When cubic Sc-Ti-Pd compound ScTiPd₂ (space group Fm3̄m, No. 225) is calculated with r²SCAN, the ρ is 7.56 g/cc, the energy relative to competing phases is 92 meV per atom, the cohesive energy E_c is 4.88 eV per atom and the DOS at E_F is 0.95 per eV per atom. When monoclinic titanium sulfide TiS₃ (space group P2₁/m, No. 11) is calculated with the RPA on parting layers (on PBEsol's orbitals, with r2SCAN+D3's spacing and relaxation), the exfoliation energy in the random phase approximation is 19.8 meV Å⁻². We ran r²SCAN on the tetragonal tungsten oxide WO₃ (111) surface (space group I4̄2d, No. 122) and found that its γ_surf is 0.72 J m⁻². We ran r²SCAN on orthorhombic zirconium tin oxide ZrSn₃O₈ (space group P2₁2₁2, No. 18) and found that its atomic volume is 12.1 Å3/atom. When monoclinic sodium tantalum tungsten selenide Na₅TaWSe₈ (space group C2, No. 5) is calculated with r2SCAN+rVV10, the formation energy per atom is -0.96 eV per atom. When monoclinic calcium beryllium nitride Ca₂Be₁₃N₁₀ (space group C2, No. 5) is calculated with r2SCANh, the atomic volume is 7.5 Å3/atom. We ran r2SCAN+rVV10 on KIr2Sb2 (space group I4/mmm) (remark: with spin-orbit coupling) and found that its energy relative to competing phases is 58 meV per atom. When rhombohedral Ca₃C₁₆IBr (space group R3m, No. 160) is calculated with r2SCAN+rVV10, the formation energy per atom is -0.34 eV per atom. When K2AlF5 (space group Cmcm) is calculated with r²SCAN, the formation energy per atom is -3.49 eV per atom. When orthorhombic molybdenum oxide Mo₂O₃ (space group Pbca, No. 61) is calculated with r2SCAN+U, the bulk modulus is 203 GPa. When InGaSb2 (space group Pna21) is calculated with r2SCAN+rVV10, the modulus of elasticity in shear is 28 GPa and the elastic modulus is 70 GPa. When monoclinic Sr₉B₈O₂N₁₂S₅ (space group C2, No. 5) is calculated with r2SCAN+rVV10, the bulk modulus is 58 GPa.